DFT results

Hf2CrPt (P4/mmm, #123)
functional: SevenNet-0 (machine-learned potential)
remark: doubtful: it relaxed to a cell whose proportions differ from the given one's by over 8%; without LO-TO splitting
top zone-centre optical mode: 199 1/cm

cubic hafnium oxide (Fm-3m, #225)
functional: mBJ
theoretical energy gap: 5.81 eV
observed: HfO2 (phase not stated): band gap = 6.0 eV (gate dielectric)

LiBa4Nb3O12 (Im-3m, #229)
functional: r²SCAN
median energy of optical transitions: 8.159 eV

ordered YTa0.5Nb0.5Sn (P-4m2, #115), shear strain of +1.5% between the [110] and [001] directions
functional: HSE
theoretical energy gap: 0.00 eV

AuO2F (C222_1, #20)
functional: rev-vdW-DF2
average volume per atom: 14.1 Å³/atom

ordered PbS0.25Se0.25Te0.5 (Imma, #74), Imma ordered phase, 46% dissimilar pairs
functional: PET-OMat-S (machine-learned potential)
E_f: -0.47 eV atom⁻¹

TiMoGe (Pnma, #62), uniaxial strain ε = +1% along [010]
functional: r²SCAN
theoretical energy gap: 0.00 eV

BaZrN2 (R-3m, #166), biaxially strained by +0.8% in the (10-10) plane
functional: GGA-PBEsol
remark: doubtful: the average over energy may be far from the value at the Fermi level itself, and can even change the other way
N(E) within ~0.2 eV of E_F: 0.185 states/eV per atom

C4H8N10O8 (P-1), +1.5% biaxial strain in the (001) plane
functional: r²SCAN
remark: doubtful
directional harmonic mean hole mass ⟨1/m_h*⟩⁻¹: 6.375 m0

K2Ba2SbBi (P4mm, #99)
functional: HSE
E_f: -0.78 eV atom⁻¹

C18H10Cl2As2O4 (P2_1/c, #14)
functional: r²SCAN+D3(BJ)
crystal density: 2.090 g/cm³
mean NN distance: 1.234 angstrom
lattice constant a: 14.50 angstrom
cell length b: 3.451 angstrom
c lattice constant: 17.87 angstrom
conventional-cell β: 114.8 deg

Ga3P2As (Immm)
functional: GGA-PBEsol
average volume per atom: 17.2 Å³/atom